Within DFT (LDA), Ge₂InNbO₈ in I4̄m2 is found to have an average electron effective mass of 1.20 mₑ.

ordered Cd₀.₈Zn₀.₂Te in R3m was studied in AM05, where its average electron effective mass equals 0.07 mₑ.

Within DFT (r2SCAN), ZrSiC2 in P63mc is found to have an average electron effective mass of 0.50 mₑ.

Within DFT (r2SCAN), Cs2AsBr5 in I4mm is found to have an average electron effective mass of 0.79 mₑ.

Within DFT (PBEsol), GaGe₂In₂S₆Sc in C2 (remark: doubtful: the gap is so narrow that the bands may be inverted) is found to have an average electron effective mass of 0.54 mₑ.

Within optB88-vdW, CaGa₂S₂Se₂ in Cccm is found to have an average electron effective mass of 0.45 mₑ.

MgIn2GeO6 in R-3 was studied in DFT (r2SCAN), where its average electron effective mass equals 0.26 mₑ.

Ca2CN2Cl2 in C2/m was studied in GLLB-SC (remark: doubtful), where its average electron effective mass equals 1.44 mₑ.

Within AM05, Br₄Cs₂Fr₃H in C2/m is found to have an average electron effective mass of 0.61 mₑ.

GeHf₂PtS₈ in C2/m was studied in DFT (PBEsol) (remark: doubtful), where its average electron effective mass equals 0.38 mₑ.

Within BEEF-vdW, PbZnSeTe in R3m is found to have an average electron effective mass of 0.57 mₑ.

CuK₄O₂STl in P4/mmm was studied in DFT (LDA), where its average electron effective mass equals 0.41 mₑ.

Cs2SiCl5Br in I4mm was studied in DFT (LDA), where its average electron effective mass equals 0.75 mₑ.

AlCuHg₂S₄ in I4̄ was studied in DFT (PBEsol) (remark: doubtful: the gap is so narrow that the bands may be inverted), where its average electron effective mass equals 0.05 mₑ.

ordered MoS₀.₅SeTe₀.₅ in R3m was studied in MS0, where its average electron effective mass equals 0.60 mₑ.

ordered Cs₁.₅Rb₀.₅AuP in Pm was studied in DFT (PBEsol), where its average electron effective mass equals 0.38 mₑ.

AuI₃Rb₄ in Cmmm was studied in WC, where its average electron effective mass equals 0.82 mₑ.

Within DFT (r2SCAN), Ca₂Ga₄O₇S in R3m is found to have an average electron effective mass of 0.30 mₑ.

Within hybrid DFT (HSE06), I₅LiSn₂ in C2 is found to have an average electron effective mass of 0.23 mₑ.

BaO₆PbW in P312 was studied in hybrid DFT (HSE06), where its average electron effective mass equals 0.50 mₑ.

Within DFT (PBEsol), Cd₂S₇Zn₅ in R3m is found to have an average electron effective mass of 0.16 mₑ.

Within TPSS, ordered Na₀.₅Li₀.₅S in P6̄m2 is found to have an average electron effective mass of 0.27 mₑ.

Within DFT (r2SCAN), antiperovskite BrORb₃ is found to have an average electron effective mass of 0.36 mₑ.

Within PBEsol+D3, ordered MgSi₁.₅Ge₀.₅O₅ in P1̄ is found to have an average electron effective mass of 0.43 mₑ.

In₂Te₅ in C2/m was studied in rVV10, where its average electron effective mass equals 0.26 mₑ.

Within DFT (PBEsol), KNbS₂ in P6̄m2 is found to have an average electron effective mass of 0.86 mₑ.

BeSeSnTe in P6₃mc was studied in rVV10, where its average electron effective mass equals 0.44 mₑ.

ordered PbBrI₀.₇₅Cl₀.₂₅ in Cm was studied in r2SCAN+rVV10, where its average electron effective mass equals 0.44 mₑ.

Within DFT (PBEsol), AlCs₂H₅ in P4/mmm is found to have an average electron effective mass of 0.51 mₑ.

Within DFT (r2SCAN), ordered ZrS₀.₅Se₁.₅ in P3̄m1 is found to have an average electron effective mass of 0.50 mₑ.

Within DFT (PBEsol), In₂S₄Sr in I422 is found to have an average electron effective mass of 0.27 mₑ.

Ag₃F₃O₃W in R3 was studied in DFT (PBEsol), where its average electron effective mass equals 0.64 mₑ.